Calculated properties

Mn2PdO6 (Pbcn), double counting: following, bands: pbesol, kelvin: 600, wavelength: 633; PBEsol+DMFT at 600 K with no U on the anions; energy gap of the paramagnetic state in the DFT+DMFT calculation of optical properties 0.8 eV; reflectivity at 633 nm (DMFT) 35 %; absorption coefficient at a wavelength of 633 nm from dynamical mean-field theory 22.1 per μm; threshold energy hν for an absorption coefficient of 5 per μm (insulator, DMFT) 0.9 eV; solar absorptance αs of the 200 nm insulating film (DMFT) 86 %
NiCoMn2O6 (R3), double counting: following, bands: r2scan, kelvin: 600, wavelength: 633; r²SCAN+DMFT at 600 K with no U on the anions; energy gap of the paramagnetic state in the DFT+DMFT calculation of optical properties 1.8 eV; reflectivity at 633 nm (DMFT) 24 %; absorption coefficient at a wavelength of 633 nm from dynamical mean-field theory 5.9 per μm; threshold energy hν for an absorption coefficient of 5 per μm (insulator, DMFT) 1.9 eV; solar-weighted absorptance of a 200 nm layer from dynamical mean-field theory 39 %
BIG (R3c), double counting: following, bands: pbesol, kelvin: 600, wavelength: 633; PBEsol+DMFT at 600 K with no U on the anions; energy gap of the paramagnetic state in the DFT+DMFT calculation of optical properties 2.3 eV; reflectivity at 633 nm (DMFT) 19 %; absorption coefficient at a wavelength of 633 nm from dynamical mean-field theory 0.0 per μm; threshold energy hν for an absorption coefficient of 5 per μm (insulator, DMFT) 2.9 eV; solar absorptance αs of the 200 nm insulating film (DMFT) 12 %
wolframite-type iron orthovanadate, double counting: following, bands: pbesol, kelvin: 600, wavelength: 633; PBEsol+DMFT at 600 K with no U on the anions; energy gap of the paramagnetic state in the DFT+DMFT calculation of optical properties 1.3 eV; reflectivity at 633 nm (DMFT) 33 %; absorption coefficient at a wavelength of 633 nm from dynamical mean-field theory 21.7 per μm; threshold energy hν for an absorption coefficient of 5 per μm (insulator, DMFT) 1.5 eV; solar-weighted absorptance of a 200 nm layer from dynamical mean-field theory 62 %; vs measured: FeVO4 (P-1): optical gap 2.1 eV